{"formula": "gaseous InCl2(dmp)⁺", "case": "doublet, cation of: dichloro(3-dimethylaminopropyl)indium", "xc": "ωB97X-D3(BJ)", "angle between two In–Cl bonds [°]": 136, "smallest Cl–In–N bond angle [°]": 108, "largest Cl–In–N bond angle [°]": 110}
{"formula": "moly disilicide (MoSi2)", "sg": "I4/mmm, tetragonal", "case": "Pt solute, chemical-potential range limited by precipitation of the pure elements or by vacancies forming spontaneously, without other compounds as competing phases", "xc": "PBEsol on r²SCAN geometries", "remark": "not checked against measurements; may not be converged with the cell's size; this route is in doubt", "activation energy for interstitial diffusion at equilibrium under Mo-rich conditions, referenced to the most stable site [eV]": 5.82, "activation energy for interstitial diffusion at equilibrium under Si-rich conditions, referenced to the most stable site [eV]": 7.06}